1. TlAgPuTe3 in Cmcm: r2SCAN+rVV10 Bader partial charge averaged over Tl sites 0.52 e, Bader partial charge averaged over Ag sites 0.01 e, Bader partial charge averaged over Pu sites 1.59 e, Bader partial charge averaged over Te sites -0.71 e
2. C10H12Cl2CuN4O2 in P-1: HSE06 computed direct gap E_g^dir 3.35 eV